HSE12 gives LaZn4 (space group No. 63) a density of states within about 0.4 eV of the Fermi level of 0.429 states/eV per atom.